First-principles data

formula & space group & case & functional & DOS near EF (about ±0.4 eV) [states/eV per atom] \\
\hline
Si2CGe & Pmm2 & tin replacing silicon (site 6 of 6), 1 in every 24 substituted & HSE06 & 0.067 \\